Calculated properties

Within RPBE//rev-vdW-DF2, BHI2(a) → BI2(a) + H(a) on the Cu(111) facet (remark: only an estimate, as no saddle converged; the reactant is unbound in this method, so this means little) is found to have an activation energy from the adsorbed reactant of 0.19 eV. Within RPBE//rev-vdW-DF2, dissociation of adsorbed CF3CCHC(CF2)O into CF2CCHC(CF2)O* and F* on Al-terminated θ-CuAl2(001) (remark: the barrier may be far too high, as the path may not begin at the reactant's lowest pose) is found to have an activation energy from the adsorbed reactant of 0.51 eV. Within RPBE//rev-vdW-DF2, the reaction SiHBr2* → SiHBr* + Br* on Si-terminated hexagonal MoSi2(10-11) (remark: the surface itself rearranges; an earlier saddle may be higher) is found to have an activation energy from the adsorbed reactant of 0.19 eV. Within RPBE//rev-vdW-DF2, the reaction RuO(Me-amd)* → Ru(Me-amd)* + O* on Ru(10-15) (Me-amd: N,N'-dimethylacetamidinate) is found to have an activation energy from the adsorbed reactant of 0.56 eV. Within optB88-vdW//rev-vdW-DF2, Al(CH3)2I(a) → Al(CH3)2(a) + I(a) on the Mo(111) facet (remark: the same calculation in rev-vdW-DF2 missed its lab check) is found to have an activation energy from the adsorbed reactant of 0.05 eV and an apparent activation barrier, referenced to the gas-phase reactant of -3.34 eV. the decomposition of the SiN adsorbate to N and Si adatoms on aluminum-terminated Al3Ta(110) was studied in RPBE//rev-vdW-DF2, where its activation energy from the adsorbed reactant equals 0.83 eV. the elementary step Ti(HCl)(NH)Cl* → Ti(NH)Cl* + HCl* on TiN(100) with mixed N/Ti termination was studied in optB88-vdW//rev-vdW-DF2 (remark: the same calculation in rev-vdW-DF2 missed its lab check; freeing the products takes more than this barrier; a reactant or product has no intact minimum), where its activation energy from the adsorbed reactant equals 0.03 eV. Within RPBE//rev-vdW-DF2, the reaction Ni(tmeda)(C2H5)Cl* → Ni(tmeda)Cl* + C2H5* on Al/Ni-terminated NiAl(110) (tmeda: tetramethylethylenediamine) is found to have an activation energy from the adsorbed reactant of 1.17 eV. Within optB88-vdW//rev-vdW-DF2, the elementary step Ni(PF3)3* → Ni(PF3)2* + PF3* on NiSi(111) with mixed Ni/Si termination (remark: the same calculation in rev-vdW-DF2 missed its lab check; an earlier saddle may be higher) is found to have an activation energy from the adsorbed reactant of 0.52 eV. Within RPBE//rev-vdW-DF2, the elementary step CHCHCHCCH* → CHCHCHC* + CH* on CoSi(100) with mixed Co/Si termination is found to have an activation energy from the adsorbed reactant of 1.20 eV. the reaction SiClOH* → SiOH* + Cl* on Si-terminated Mo3Si(110) was studied in r2SCAN+rVV10//rev-vdW-DF2 (remark: the same calculation in rev-vdW-DF2 missed its lab check), where its activation energy from the adsorbed reactant equals 0.49 eV. the reaction Al(EtCp)(CH3)2* → Al(EtCp)(CH3)* + CH3* on Al/Ir-terminated IrAl(110) was studied in RPBE//rev-vdW-DF2, where its activation energy from the adsorbed reactant equals 0.31 eV and its apparent activation barrier, referenced to the gas-phase reactant equals -0.69 eV. the formation of Ti* and cyclo[CCHCHCHCHCH]* from Ti(cyclo[CCHCHCHCHCH])* on the Al3Ti(110) surface terminated by Al atoms was studied in rev-vdW-DF2 (remark: this method missed its lab check; the saddle has no imaginary mode on a rigid slab; the program warned about an electronic state), where its activation energy from the adsorbed reactant equals 1.92 eV. the Ir(CH2CHCH)(CO)3* fragmentation step giving Ir(CO)3* + CH2CHCH* on an Ir(111) slab was studied in optB88-vdW//rev-vdW-DF2 (remark: the same calculation in rev-vdW-DF2 missed its lab check), where its activation energy from the adsorbed reactant equals 0.04 eV. Within RPBE//rev-vdW-DF2, the reaction Ti(N(CH3)2)* → Ti(CH3NCH2)* + H* on Si/Ti-terminated C54-TiSi2(131) (axes a < b < c) (remark: the barrier may be too low, as DFT didn't follow the whole path) is found to have an activation energy from the adsorbed reactant of 0.63 eV. Within optB88-vdW//rev-vdW-DF2, the SiCl2F* ⟶ SiClF* + Cl* dissociation on the mixed Ru/Si-terminated (110) facet of RuSi (CsCl type) (remark: the same calculation in rev-vdW-DF2 missed its lab check; the saddle is mainly another motion than the bond's breaking) is found to have an activation energy from the adsorbed reactant of 0.90 eV. N(CH3)3* → CH3N(CH2)CH3* + H* on the Al-terminated RuAl(100) surface was studied in r2SCAN+rVV10//rev-vdW-DF2 (remark: the same calculation in rev-vdW-DF2 missed its lab check), where its activation energy from the adsorbed reactant equals 1.44 eV and its apparent activation barrier, referenced to the gas-phase reactant equals 0.37 eV. the reaction cyclo[C(CH2CH3)(SiH3)CHCHCHCH]* → (EtCp)* + SiH3* on Ni-terminated δ-Ni2Si(100) (axes b < a < c) was studied in optB88-vdW//rev-vdW-DF2 (remark: the same calculation in rev-vdW-DF2 missed its lab check; it probably has a faster way to split), where its activation energy from the adsorbed reactant equals 1.32 eV and its apparent activation barrier, referenced to the gas-phase reactant equals -1.55 eV. the reaction CH2OH* → HCHO* + H* on Co/Si-terminated CoSi2(110) was studied in optB88-vdW//rev-vdW-DF2 (remark: the same calculation in rev-vdW-DF2 missed its lab check), where its activation energy from the adsorbed reactant equals 0.39 eV. Within optB88-vdW//rev-vdW-DF2, the reaction Rh(acac)(CO)* → Rh(CO)* + acac* on Al/Rh-terminated RhAl(110) (acac: acetylacetonate) (remark: the same calculation in rev-vdW-DF2 missed its lab check) is found to have an activation energy from the adsorbed reactant of 0.58 eV. Within optB88-vdW//rev-vdW-DF2, the surface reaction IrH(PF3)2* → Ir(PF3)2* + H* on the Si-terminated IrSi(011) surface (axes b < a < c) (remark: the same calculation in rev-vdW-DF2 missed its lab check) is found to have an activation energy from the adsorbed reactant of 0.42 eV. CH2C(CH)O(a) → CH2C(C)O(a) + H(a) on the Rh(111) facet was studied in r2SCAN+rVV10//rev-vdW-DF2 (remark: the same calculation in rev-vdW-DF2 missed its lab check; the slab's lower magnetic state isn't used), where its activation energy from the adsorbed reactant equals 0.56 eV. NHNH(a) → NHN(a) + H(a) on the W(110) facet was studied in r2SCAN+rVV10//rev-vdW-DF2 (remark: the same calculation in rev-vdW-DF2 missed its lab check), where its activation energy from the adsorbed reactant equals 1.20 eV and its apparent activation barrier, referenced to the gas-phase reactant equals -3.05 eV. the reaction Al(N(CH3)2)(iPr-amd)* → Al(iPr-amd)* + N(CH3)2* on Al/Co-terminated CoAl(110) (iPr-amd: N,N'-diisopropylacetamidinate) was studied in optB88-vdW//rev-vdW-DF2 (remark: the same calculation in rev-vdW-DF2 missed its lab check), where its activation energy from the adsorbed reactant equals 0.76 eV.